Al2O3 (amorphous, 7.2 surface OH per nm²), O atom (bonded to C, and to Al of the surface) of intact adsorbed benzaldehyde, at a coverage of 0.90/nm² by r2SCAN on r2SCAN+rVV10 geometries (remark: one small patch, and a learned potential made the glass; the surface is metastable, as it has a lower form; less sure, as electrons probably drifted into a level that the hole pulls down) => net Bader charge of the core-ionized oxygen atom, core-hole charge included -0.75 e, number of electrons gained by the adsorbate on core-hole formation from Bader analysis, which overestimates the charge transfer 0.18